Computed values

Calculations on NiSbTe in Pmn2$_{1}$ with DFT-r2SCAN yield an electronic density of states at the Fermi level N(E$_{F}$) of 0.58 per eV per atom. With DFT-r2SCAN, we obtain for Sr$_{2}$Pd$_{3}$CuZn$_{4}$ in P$\bar{4}$m2 an electronic density of states at the Fermi level N(E$_{F}$) of 0.36 per eV per atom. With DFT-r2SCAN, we obtain for Cr$_{3}$Sn$_{2}$Se$_{6}$ in C2/m an electronic density of states at the Fermi level N(E$_{F}$) of 0.32 per eV per atom. With DFT-r2SCAN, we obtain for MnPd9Ag2 in P4/mmm an electronic density of states at the Fermi level N(E$_{F}$) of 0.85 per eV per atom. With DFT-r2SCAN, we obtain for V$_{2}$CoRh$_{3}$ in Cmmm an electronic density of states at the Fermi level N(E$_{F}$) of 0.66 per eV per atom. Calculations on Fe4Al3Ge in P4/mmm with DFT-r2SCAN yield an electronic density of states at the Fermi level N(E$_{F}$) of 0.63 per eV per atom. With DFT-r2SCAN, we obtain for Ti$_{6}$AlSb in Amm2 an electronic density of states at the Fermi level N(E$_{F}$) of 0.49 per eV per atom. Calculations on Ba7Ga4Sb9 in Pmmn with r2SCAN+rVV10 yield an electronic density of states at the Fermi level N(E$_{F}$) of 0.028 per eV per atom.